DFT results

NaBa2Cu2O5 [Immm] was studied in r²SCAN+U, where its atomic volume equals 15.2 Å³ per atom.
Within HSE, CsZr3F13 [R-3m] is found to have a calculated E<sub>g</sub>^dir of 7.97 eV.
Within r²SCAN, In [Cmcm] (no spin) is found to have an enthalpy of formation of -0.01 eV atom⁻¹.
Within r²SCAN+rVV10, Sn<sub>2</sub>MgSb<sub>2</sub> [Cmc2<sub>1</sub>, no. 36] is found to have a G-modulus of 15 GPa and a modulus of elasticity of 39 GPa.
Rb4NaGeO3(NH)(NH2) [C2/c] was studied in HSE, where its calculated E<sub>g</sub>^dir equals 3.43 eV.
GeSb<sub>2</sub>Po<sub>2</sub>Te<sub>2</sub> [R-3m, no. 166] was studied in r²SCAN+D4, where its ρ<sub>calc</sub> equals 7.27 g/cm^3.
Mn3CoSb5 [P63/mmc] was studied in r²SCAN+rVV10, where its ρ<sub>calc</sub> equals 7.28 g/cm^3, its energy relative to the most stable decomposition products equals 58 meV atom⁻¹, its cohesive energy equals 3.41 eV atom⁻¹ and its DOS at E<sub>F</sub> equals 0.34 per eV per atom.
Within r²SCAN+rVV10, RuNbCrSe<sub>6</sub> [P1, no. 1] is found to have a ρ<sub>calc</sub> of 6.36 g/cm^3, an energy relative to the most stable decomposition products of 56 meV atom⁻¹, a cohesive energy of 4.42 eV atom⁻¹ and a DOS at E<sub>F</sub> of 0.27 per eV per atom.
Within r²SCAN+rVV10, TaN<sub>2</sub> (tantalum dinitride) [C2/m, no. 12] is found to have an atomic volume of 11.5 Å³ per atom.
Al<sub>2</sub>MnScSi<sub>2</sub> [P6<sub>3</sub>/mmc, no. 194] was studied in r²SCAN, where its atomic volume equals 14.6 Å³ per atom.
Within r²SCAN, FeZnBaKO<sub>4</sub> [P-1, no. 2] is found to have a G-modulus of 22 GPa and a modulus of elasticity of 59 GPa.
Li<sub>4</sub>O<sub>3</sub> [Pnma, no. 62] was studied in r²SCAN, where its enthalpy of formation equals -1.63 eV atom⁻¹.
YScF6 [Fm-3m] was studied in AFQMC on cohesion (with the RPA's size correction), where its E<sub>coh</sub> (AFQMC) equals 6.02 eV atom⁻¹ and its ratio of the correlation contribution to the total cohesive energy equals 21 %.
BeFe<sub>3</sub>Si<sub>2</sub> [P-3m1, no. 164] was studied in GGA-PBEsol, where its G-modulus equals 144.9 GPa and its modulus of elasticity equals 365 GPa.
BeNbB [P-6m2, no. 187] was studied in r²SCAN, where its B<sub>0</sub> equals 235 GPa.
HfInSbS<sub>5</sub> [P2<sub>1</sub>/m, no. 11] was studied in r²SCAN+rVV10, where its atomic volume equals 23.6 Å³ per atom.
Within r²SCAN, Ni<sub>4</sub>Mg<sub>11</sub>YbO<sub>16</sub> [I4/mmm, no. 139] is found to have an atomic volume of 9.6 Å³ per atom.
AlRuO4 [P21/c] was studied in a test of r²SCAN's magnetic order (no splitting calculated) (remark: not an altermagnet), where its average altermagnetic spin splitting (HSE06) equals 0.000 eV.
Al<sub>6</sub>Be<sub>2</sub>O<sub>11</sub> [P-1, no. 2] was studied in r²SCAN, where its G-modulus equals 148 GPa and its modulus of elasticity equals 366 GPa.
Sc2Te3 [Fddd] was studied in r²SCAN+rVV10, where its net magnetic moment μ equals 0.00 μ_B/atom.
Li3Ni2RuO6 [Fddd] was studied in r²SCAN+U, where its G-modulus equals 74 GPa and its modulus of elasticity equals 187 GPa.
Within r²SCAN, Mn<sub>2</sub>CsSbBr<sub>2</sub> [P222, no. 16] is found to have an enthalpy of formation of -1.03 eV atom⁻¹.
K4PbO4 [P-1] was studied in r²SCAN, where its net magnetic moment μ equals 0.00 μ_B/atom.
GaFeNbLi [F-43m, no. 216] (double counting: fixed, bands: r2scan, kelvin: 600) was studied in r²SCAN+DMFT at 600 K with a fixed double counting, paramagnetic, where its energy gap from paramagnetic DMFT equals 0.0 eV, its largest long-lived local moment along one axis in paramagnetic DMFT equals 0.81 μ_B and its largest instantaneous local magnetic moment along one axis from DMFT equals 1.86 μ_B.
Al<sub>5</sub>NaP<sub>4</sub>Te<sub>2</sub> [I-4m2, no. 119] was studied in r²SCAN, where its ρ<sub>calc</sub> equals 3.16 g/cm^3, its energy relative to the most stable decomposition products equals 43 meV atom⁻¹ and its cohesive energy equals 3.83 eV atom⁻¹.
Ga5Ge2 [Pbca] was studied in r²SCAN, where its ρ<sub>calc</sub> equals 4.94 g/cm^3, its energy relative to the most stable decomposition products equals 16 meV atom⁻¹ and its cohesive energy equals 3.12 eV atom⁻¹.
GaMg<sub>3</sub>N<sub>3</sub> [P2/m, no. 10] was studied in HSE, where its calculated E<sub>g</sub>^dir equals 2.69 eV.
Hf<sub>2</sub>O<sub>3</sub> (hafnium sesquioxide) [P-4m2, no. 115] was studied in r²SCAN, where its G-modulus equals 135 GPa and its modulus of elasticity equals 345 GPa.
Within r²SCAN+U, Sr2Ni2O5 [Pbam] is found to have an enthalpy of formation of -1.93 eV atom⁻¹.
NiCrV<sub>2</sub> [Ama2, no. 40] was studied in r²SCAN, where its ρ<sub>calc</sub> equals 7.14 g/cm^3, its cohesive energy equals 4.44 eV atom⁻¹ and its DOS at E<sub>F</sub> equals 0.791 per eV per atom.
EuTiCr3As5 [R-3m] was studied in r²SCAN (remark: the magnetic order is undecided), where its largest local moment equals 6.69 μ_B, its magnetic polarization J equals 0.43 T, its magnitude of the spin polarisation P at the Fermi energy equals 41 % and its magnetic energy difference ΔE = E<sub>other</sub> − E<sub>FM</sub> (lowest-energy other order) equals -58 meV per magnetic atom.
Within r²SCAN, V<sub>13</sub>O<sub>16</sub> [C2, no. 5] is found to have a largest local moment of 1.99 μ_B, a magnetic polarization J of 0.00 T and a magnetic energy difference ΔE = E<sub>other</sub> − E<sub>FM</sub> (lowest-energy other order) of -226 meV per magnetic atom.